[PBEsol+D3(BJ)] ordered MgS0.25Te0.75 (Pmn21, orthorhombic): hole conductivity effective mass (directional harmonic mean) = 0.825 m₀
[r²SCAN+rVV10] Cd2Zn4Se3Te3 (P3m1): hole conductivity effective mass (directional harmonic mean) = 0.303 m₀
[r2SCAN] Rb3K3TeS2Se3 (R3, rhombohedral): hole conductivity effective mass (directional harmonic mean) = 2.175 m₀, highest zone-center phonon frequency of the computed cell = 359.9 cm⁻¹, excess enthalpy over a mechanical mixture of P3m1 RbKTeSe and P3m1 RbKSSe = 6.637 meV atom⁻¹
[HLE16] Ba2Pb2SbSe2Br (I4/mmm): hole conductivity effective mass (directional harmonic mean) = 0.558 m₀
[rSCAN] Hf3S5Te (P31m, trigonal): hole conductivity effective mass (directional harmonic mean) = 0.461 m₀
[PBEsol] Ba2H2O2ClBr (P3m1) (remark: doubtful): hole conductivity effective mass (directional harmonic mean) = 3.535 m₀
[HSE06] ordered CsK0.5Rb0.5S (P-4m2, tetragonal) (remark: doubtful): hole conductivity effective mass (directional harmonic mean) = 2.273 m₀
[r2SCAN] ordered Cd0.75Zn0.25Se0.5Te0.5 (Amm2, orthorhombic): hole conductivity effective mass (directional harmonic mean) = 0.218 m₀
[PBEsol+D3] Cs2HgSiSe4 (I-42m, tetragonal): hole conductivity effective mass (directional harmonic mean) = 0.639 m₀
[PBEsol] MgGeN2 (Cm, monoclinic) (remark: doubtful): hole conductivity effective mass (directional harmonic mean) = 1.359 m₀
[r2SCAN] InCdGaF6 (P312, trigonal): hole conductivity effective mass (directional harmonic mean) = 1.427 m₀
[r2SCAN] MgGaAlS3Te (P1, triclinic) (remark: doubtful): hole conductivity effective mass (directional harmonic mean) = 1.417 m₀